Relaxed structures from a DFT study of Sb on As's site at the Ga core of the Lomer edge dislocation in GaAs (F-43m)

They can include metastable forms and reference structures, such as a clean host or a free molecule. Learned potentials proposed many of the starting structures, and made any amorphous part.

The defect in the dipole's cell (As279Ga280Sb, charge -2), relaxed in r2SCAN:
560
Lattice="19.9079 -20.1493 -2.0116 19.9108 20.1493 1.9971 0 0 16.0337" pbc="T T T"
Ga 19.928 -17.998 -0.011
As 22.015 -16.565 -0.012
As 18.07 -16.492 -0.007
Ga 24.441 -12.281 -0.012
Ga 20.455 -12.239 -0.008
Ga 16.55 -12.143 -0.008
Ga 12.631 -11.984 -0.005
As 26.513 -10.885 -0.014
As 18.537 -10.752 -0.008
As 22.465 -10.802 -0.008
As 10.615 -10.678 -0.004
As 14.64 -10.682 -0.006
Ga 8.631 -6.679 -0.004
Ga 12.601 -6.679 -0.005
Ga 16.504 -6.564 -0.006
Ga 20.377 -6.469 -0.008
Ga 24.394 -6.461 -0.01
Ga 28.487 -6.387 -0.011
Ga 32.564 -6.388 -0.013
As 10.617 -5.368 -0.004
As 6.725 -5.228 -0.003
As 14.507 -5.228 -0.006
As 18.36 -5.035 -0.007
As 22.327 -5.022 -0.01
As 26.369 -4.975 -0.008
As 34.679 -4.975 -0.016
As 30.525 -4.873 -0.012
Ga 9.404 -1.263 -0.022
Ga 11.837 -1.247 -0.006
Ga 1.524 -0.756 -0.013
Ga 5.554 -0.824 0.001
Ga 15.68 -0.823 -0.007
Ga 19.694 -0.737 -0.008
Ga 23.734 -0.694 -0.007
Ga 37.312 -0.694 -0.018
Ga 27.792 -0.628 -0.011
Ga 33.25 -0.628 -0.013
As 19.547 -19.403 1.994
Ga 18.306 -15.083 1.996
Ga 22.262 -15.141 1.995
As 20.341 -13.659 1.997
As 24.337 -13.711 2.013
As 16.478 -13.518 1.997
Ga 18.538 -9.358 1.996
Ga 22.467 -9.354 1.995
Ga 26.509 -9.398 1.994
Ga 30.527 -9.398 1.993
Ga 10.615 -9.336 2
Ga 14.631 -9.336 1.998
As 8.605 -8.02 2.001
As 12.626 -8.021 1.999
As 16.582 -7.934 1.998
As 20.476 -7.894 1.996
As 24.475 -7.923 1.995
As 28.509 -7.884 1.993
Ga 10.617 -4.035 2
Ga 6.845 -3.866 2.001
Ga 14.393 -3.866 1.999
Ga 18.167 -3.621 1.997
Ga 22.139 -3.589 1.994
Ga 26.235 -3.514 1.996
Ga 34.813 -3.514 1.988
Ga 30.524 -3.369 1.992
As 8.793 -2.516 2
As 12.442 -2.52 2
As 5.117 -2.219 2.001
As 16.113 -2.214 1.998
As 20.052 -2.142 1.996
As 24.064 -2.115 1.998
As 36.983 -2.115 1.987
As 28.22 -2.011 1.993
As 32.824 -2.012 1.991
Ga 8.32 1.845 2.002
Ga 13.067 1.909 1.999
Ga 3.951 2.02 2.007
Ga 17.182 2.101 1.997
Ga 21.192 2.15 1.998
Ga 25.104 2.215 1.994
Ga 35.934 2.213 1.99
Ga 28.785 2.669 1.996
Ga 32.256 2.67 1.989
As 10.661 3.102 1.999
Sb 6.246 3.455 2.007
As 15.001 3.468 1.998
As 19.098 3.586 1.999
As 23.053 3.658 1.995
As 26.764 3.93 1.995
As 34.277 3.929 1.99
As 30.52 4.269 1.993
Ga 8.603 7.725 1.997
Ga 12.63 7.718 2
Ga 16.704 7.862 1.999
Ga 20.687 7.91 1.996
Ga 24.59 8.007 1.996
Ga 28.509 8.165 1.993
As 10.618 9.243 2
As 14.629 9.257 2.001
As 18.676 9.344 1.996
As 22.603 9.397 1.996
As 26.501 9.468 1.994
Ga 24.638 13.585 1.995
Ga 16.745 13.685 1.998
Ga 20.761 13.677 1.996
As 18.811 15.123 1.996
As 22.78 15.111 1.994
Ga 19.947 -18.002 3.997
As 22.043 -16.561 3.999
As 18.086 -16.492 4.001
Ga 24.425 -12.262 4.009
Ga 20.453 -12.237 4.001
Ga 16.549 -12.142 4.001
Ga 12.631 -11.984 4.003
As 26.513 -10.885 3.999
As 18.535 -10.751 4.001
As 22.454 -10.789 4.008
As 10.614 -10.678 4.004
As 14.639 -10.681 4.002
Ga 8.632 -6.679 4.005
Ga 12.601 -6.679 4.003
Ga 16.504 -6.564 4.002
Ga 20.377 -6.469 4
Ga 24.394 -6.461 3.999
Ga 28.487 -6.386 3.997
Ga 32.564 -6.387 3.996
As 10.617 -5.368 4.005
As 6.725 -5.229 4.004
As 14.507 -5.228 4.004
As 18.359 -5.035 4.001
As 22.327 -5.022 3.999
As 26.369 -4.974 4
As 34.679 -4.974 3.993
As 30.525 -4.872 3.996
Ga 9.404 -1.265 4.022
Ga 11.837 -1.247 4.006
Ga 1.519 -0.759 4.018
Ga 5.553 -0.827 4.003
Ga 15.68 -0.822 4.003
Ga 19.693 -0.737 4
Ga 23.734 -0.694 4.002
Ga 37.312 -0.694 3.991
Ga 27.792 -0.627 3.997
Ga 33.25 -0.628 3.996
As 7.771 0.507 4.013
As 13.483 0.523 4.004
As 3.65 0.662 4.032
As 17.553 0.697 4.001
As 21.586 0.75 4.003
As 25.609 0.84 3.998
As 35.436 0.838 3.996
As 29.277 1.333 4
As 31.768 1.334 3.993
Ga 10.622 4.631 4.013
Ga 14.83 4.911 4.003
Ga 18.88 5.008 4.003
Ga 22.832 5.067 3.999
Ga 26.675 5.3 4
Ga 34.374 5.3 3.994
Ga 30.524 5.567 3.997
As 8.605 6.24 4.023
As 12.651 6.212 4.004
As 16.794 6.41 4.004
As 20.799 6.491 4
As 24.66 6.631 4
As 28.514 6.832 3.998
As 32.534 6.832 3.996
Ga 14.633 10.747 4.005
Ga 18.672 10.79 4.001
Ga 22.603 10.791 4
Ga 26.512 10.814 3.999
As 16.664 12.223 4.002
As 24.559 12.215 3.998
As 12.635 12.265 4.004
As 20.662 12.252 4
Ga 22.972 16.524 3.999
Ga 18.999 16.555 4.001
As 21.083 17.999 3.999
Ga 6.419 4.989 4.112
As 19.554 -19.399 6.003
Ga 18.309 -15.083 6.005
Ga 22.265 -15.136 6.003
As 20.342 -13.658 6.005
As 24.35 -13.733 6.002
As 16.48 -13.52 6.004
Ga 18.537 -9.357 6.005
Ga 26.509 -9.395 6.001
Ga 30.53 -9.392 6.005
Ga 10.615 -9.336 6.008
Ga 14.63 -9.336 6.007
Ga 22.463 -9.347 6.009
As 8.605 -8.021 6.009
As 12.625 -8.021 6.007
As 16.581 -7.934 6.007
As 20.473 -7.889 6.007
As 24.475 -7.92 6.004
As 28.509 -7.882 6.002
Ga 10.623 -4.044 6.015
Ga 6.839 -3.872 6.012
Ga 14.393 -3.867 6.009
Ga 18.166 -3.62 6.005
Ga 22.138 -3.588 6.003
Ga 26.235 -3.513 6.004
Ga 34.813 -3.513 5.997
Ga 30.524 -3.368 6
As 8.795 -2.536 6.021
As 12.443 -2.521 6.012
As 5.121 -2.218 6.011
As 16.113 -2.214 6.007
As 20.052 -2.142 6.004
As 24.064 -2.114 6.006
As 36.984 -2.115 5.996
As 28.221 -2.011 6.001
As 32.825 -2.012 6
Ga 8.19 1.909 6.009
Ga 13.051 1.907 6.008
Ga 4.049 2.102 6.015
Ga 17.177 2.101 6.005
Ga 21.19 2.15 6.007
Ga 25.104 2.215 6.002
Ga 35.944 2.214 5.999
Ga 28.787 2.669 6.004
Ga 32.26 2.67 5.997
As 10.618 3.103 6.013
As 6.246 3.471 6.046
As 14.99 3.468 6.007
As 19.094 3.586 6.008
As 23.052 3.658 6.003
As 26.765 3.929 6.004
As 34.284 3.929 5.998
As 30.524 4.268 6.001
Ga 8.617 7.738 6.02
Ga 12.633 7.719 6.01
Ga 16.705 7.863 6.008
Ga 20.687 7.91 6.004
Ga 24.59 8.007 6.005
Ga 28.509 8.165 6.002
As 10.627 9.253 6.015
As 14.631 9.258 6.009
As 18.677 9.345 6.005
As 22.604 9.397 6.005
As 26.501 9.468 6.003
Ga 24.638 13.584 6.002
Ga 16.746 13.685 6.006
Ga 20.761 13.676 6.005
As 18.811 15.123 6.006
As 22.78 15.111 6.004
Ga 19.952 -17.998 8.007
As 22.048 -16.562 8.006
As 18.088 -16.492 8.01
Ga 24.436 -12.28 8.005
Ga 20.454 -12.237 8.008
Ga 16.551 -12.144 8.008
Ga 12.632 -11.985 8.011
As 26.513 -10.887 8.004
As 18.537 -10.752 8.008
As 22.463 -10.799 8.008
As 10.615 -10.679 8.012
As 14.641 -10.683 8.01
Ga 8.631 -6.681 8.015
Ga 12.603 -6.683 8.014
Ga 16.504 -6.564 8.011
Ga 20.374 -6.464 8.009
Ga 24.394 -6.458 8.007
Ga 28.487 -6.384 8.005
Ga 32.566 -6.384 8.005
As 10.618 -5.374 8.018
As 6.724 -5.231 8.016
As 14.506 -5.228 8.013
As 18.357 -5.032 8.01
As 22.326 -5.02 8.007
As 26.37 -4.972 8.009
As 34.681 -4.973 8.001
As 30.526 -4.871 8.005
Ga 9.399 -1.243 8.014
Ga 11.834 -1.242 8.013
Ga 5.553 -0.824 8.015
Ga 15.679 -0.822 8.011
Ga 1.536 -0.74 8.017
Ga 19.693 -0.736 8.009
Ga 23.734 -0.694 8.01
Ga 37.316 -0.694 8
Ga 27.792 -0.627 8.006
Ga 33.253 -0.627 8.004
As 7.751 0.525 8.014
As 13.481 0.526 8.013
As 3.68 0.695 8.018
As 17.552 0.698 8.009
As 21.586 0.75 8.011
As 25.609 0.84 8.007
As 35.441 0.84 8.003
As 29.279 1.332 8.008
As 31.77 1.335 8.002
Ga 10.616 4.634 8.016
Ga 6.409 4.914 8.034
Ga 14.826 4.911 8.011
Ga 18.879 5.008 8.012
Ga 22.832 5.066 8.008
Ga 26.675 5.3 8.008
Ga 34.376 5.3 8.002
Ga 30.525 5.567 8.005
As 8.586 6.217 8.015
As 12.648 6.212 8.013
As 16.792 6.409 8.012
As 20.799 6.49 8.008
As 24.66 6.631 8.008
As 28.515 6.831 8.006
As 32.536 6.831 8.004
Ga 14.634 10.748 8.014
Ga 18.672 10.79 8.009
Ga 22.603 10.791 8.009
Ga 26.511 10.813 8.007
As 16.665 12.223 8.011
As 24.559 12.215 8.007
As 12.637 12.268 8.014
As 20.662 12.251 8.009
Ga 22.976 16.525 8.008
Ga 18.996 16.552 8.013
As 21.081 17.993 8.018
As 19.554 -19.4 10.01
Ga 18.309 -15.083 10.014
Ga 22.265 -15.136 10.009
As 20.342 -13.658 10.013
As 24.35 -13.733 10.007
As 16.48 -13.519 10.013
Ga 18.538 -9.358 10.013
Ga 26.509 -9.394 10.006
Ga 30.53 -9.393 10.005
Ga 10.616 -9.338 10.016
Ga 14.633 -9.34 10.015
Ga 22.463 -9.347 10.007
As 8.605 -8.024 10.017
As 12.628 -8.027 10.016
As 16.582 -7.935 10.015
As 20.473 -7.89 10.01
As 24.475 -7.92 10.009
As 28.509 -7.881 10.008
Ga 10.617 -4.034 10.017
Ga 6.841 -3.866 10.018
Ga 14.391 -3.865 10.016
Ga 18.166 -3.62 10.015
Ga 22.138 -3.588 10.012
Ga 26.234 -3.513 10.013
Ga 34.814 -3.513 10.006
Ga 30.524 -3.368 10.009
As 8.792 -2.518 10.018
As 12.44 -2.518 10.017
As 5.118 -2.216 10.019
As 16.112 -2.214 10.016
As 20.051 -2.141 10.013
As 24.064 -2.114 10.015
As 36.986 -2.114 10.004
As 28.22 -2.01 10.01
As 32.826 -2.011 10.009
Ga 8.185 1.907 10.02
Ga 13.046 1.91 10.016
Ga 4.056 2.1 10.021
Ga 17.175 2.102 10.014
Ga 21.19 2.15 10.015
Ga 25.104 2.215 10.011
Ga 35.946 2.214 10.008
Ga 28.788 2.669 10.013
Ga 32.261 2.67 10.006
As 10.615 3.104 10.018
As 6.244 3.466 10.021
As 14.988 3.468 10.015
As 19.093 3.586 10.016
As 23.052 3.658 10.012
As 26.765 3.929 10.012
As 34.285 3.929 10.006
As 30.524 4.268 10.009
Ga 8.605 7.723 10.016
Ga 12.63 7.719 10.017
Ga 16.703 7.862 10.016
Ga 20.686 7.91 10.012
Ga 24.59 8.006 10.013
Ga 28.509 8.164 10.01
As 10.619 9.245 10.016
As 14.629 9.257 10.017
As 18.676 9.344 10.013
As 22.603 9.396 10.012
As 26.501 9.467 10.011
Ga 24.637 13.582 10.013
Ga 16.745 13.684 10.016
Ga 20.762 13.676 10.014
As 18.811 15.121 10.016
As 22.781 15.11 10.013
Ga 19.949 -18.001 12.016
As 22.045 -16.562 12.011
As 18.087 -16.492 12.018
Ga 24.425 -12.259 11.998
Ga 20.452 -12.238 12.017
Ga 16.549 -12.143 12.017
Ga 12.631 -11.985 12.02
As 26.513 -10.883 12.008
As 18.535 -10.752 12.017
As 22.453 -10.788 12.009
As 10.615 -10.679 12.021
As 14.639 -10.683 12.02
Ga 8.631 -6.681 12.021
Ga 12.604 -6.683 12.018
Ga 16.505 -6.565 12.018
Ga 20.378 -6.469 12.017
Ga 24.394 -6.46 12.015
Ga 28.487 -6.386 12.013
Ga 32.563 -6.388 12.013
As 10.619 -5.374 12.016
As 6.724 -5.232 12.019
As 14.507 -5.229 12.019
As 18.36 -5.035 12.019
As 22.327 -5.022 12.016
As 26.369 -4.974 12.017
As 34.679 -4.975 12.009
As 30.525 -4.872 12.013
Ga 9.399 -1.243 12.021
Ga 11.834 -1.242 12.021
Ga 5.553 -0.824 12.024
Ga 15.679 -0.821 12.02
Ga 1.536 -0.74 12.023
Ga 19.693 -0.736 12.017
Ga 23.733 -0.693 12.019
Ga 37.317 -0.693 12.008
Ga 27.792 -0.627 12.014
Ga 33.253 -0.627 12.013
As 7.751 0.526 12.025
As 13.48 0.527 12.02
As 3.679 0.695 12.024
As 17.551 0.698 12.018
As 21.586 0.75 12.019
As 25.609 0.84 12.015
As 35.441 0.84 12.012
As 29.279 1.332 12.017
As 31.771 1.335 12.01
Ga 10.615 4.634 12.019
Ga 6.408 4.915 12.008
Ga 14.826 4.911 12.019
Ga 18.879 5.008 12.02
Ga 22.832 5.066 12.016
Ga 26.675 5.3 12.017
Ga 34.376 5.3 12.01
Ga 30.525 5.567 12.014
As 8.586 6.217 12.019
As 12.648 6.212 12.02
As 16.792 6.409 12.021
As 20.799 6.49 12.017
As 24.66 6.631 12.017
As 28.515 6.831 12.014
As 32.536 6.831 12.013
Ga 14.633 10.747 12.021
Ga 18.672 10.79 12.017
Ga 22.602 10.789 12.017
Ga 26.511 10.811 12.015
As 16.664 12.222 12.019
As 24.558 12.211 12.015
As 12.637 12.267 12.019
As 20.662 12.251 12.017
Ga 22.975 16.525 12.017
Ga 19.001 16.557 12.018
As 21.089 18.003 12.017
As 19.548 -19.404 14.018
Ga 18.307 -15.084 14.022
Ga 22.263 -15.142 14.015
As 20.342 -13.659 14.022
As 24.333 -13.706 13.994
As 16.479 -13.519 14.021
Ga 18.538 -9.358 14.022
Ga 22.467 -9.354 14.022
Ga 26.509 -9.396 14.014
Ga 30.526 -9.398 14.017
Ga 10.615 -9.336 14.025
Ga 14.63 -9.336 14.024
As 8.605 -8.021 14.026
As 12.626 -8.021 14.024
As 16.582 -7.934 14.023
As 20.476 -7.894 14.022
As 24.475 -7.922 14.019
As 28.509 -7.884 14.017
Ga 10.623 -4.043 14.019
Ga 6.839 -3.871 14.023
Ga 14.394 -3.867 14.023
Ga 18.167 -3.621 14.022
Ga 22.139 -3.589 14.02
Ga 26.235 -3.514 14.021
Ga 34.812 -3.514 14.014
Ga 30.524 -3.369 14.017
As 8.795 -2.535 14.014
As 12.443 -2.521 14.023
As 5.121 -2.217 14.027
As 16.114 -2.215 14.023
As 20.052 -2.142 14.021
As 24.064 -2.115 14.023
As 36.983 -2.115 14.011
As 28.22 -2.011 14.018
As 32.824 -2.012 14.016
Ga 8.187 1.911 14.03
Ga 13.051 1.908 14.024
Ga 4.054 2.104 14.025
Ga 17.177 2.101 14.022
Ga 21.19 2.15 14.023
Ga 25.104 2.215 14.02
Ga 35.944 2.214 14.016
Ga 28.787 2.669 14.021
Ga 32.26 2.671 14.014
As 10.618 3.102 14.02
As 6.246 3.475 14
As 14.99 3.467 14.023
As 19.094 3.586 14.025
As 23.052 3.658 14.02
As 26.765 3.929 14.021
As 34.284 3.929 14.015
As 30.524 4.269 14.018
Ga 8.616 7.738 14.012
Ga 12.632 7.718 14.023
Ga 16.704 7.863 14.024
Ga 20.687 7.91 14.021
Ga 24.59 8.006 14.021
Ga 28.509 8.165 14.019
As 10.626 9.252 14.018
As 14.63 9.257 14.026
As 18.676 9.344 14.021
As 22.603 9.397 14.022
As 26.501 9.467 14.02
Ga 24.637 13.582 14.018
Ga 16.745 13.684 14.022
Ga 20.762 13.676 14.021
As 18.811 15.121 14.02
As 22.781 15.11 14.02
Ga 6.413 4.994 15.935
As 7.772 0.509 16.026
As 13.483 0.523 16.028
As 3.653 0.667 16.011
As 17.553 0.697 16.026
As 21.587 0.75 16.028
As 25.609 0.84 16.023
As 35.436 0.838 16.019
As 29.277 1.332 16.025
As 31.768 1.335 16.019
Ga 10.622 4.631 16.018
Ga 14.829 4.911 16.027
Ga 18.88 5.008 16.029
Ga 22.832 5.067 16.025
Ga 26.675 5.3 16.025
Ga 34.374 5.3 16.019
Ga 30.524 5.567 16.022
As 8.603 6.238 16.008
As 12.651 6.212 16.028
As 16.793 6.41 16.029
As 20.799 6.49 16.025
As 24.66 6.631 16.026
As 28.514 6.832 16.023
As 32.535 6.832 16.021
Ga 14.633 10.747 16.03
Ga 18.672 10.79 16.026
Ga 22.603 10.791 16.026
Ga 26.511 10.813 16.024
As 16.664 12.223 16.027
As 24.559 12.215 16.024
As 12.634 12.264 16.029
As 20.662 12.251 16.026
Ga 22.976 16.526 16.024
Ga 18.996 16.552 16.023
As 21.081 17.994 16.017
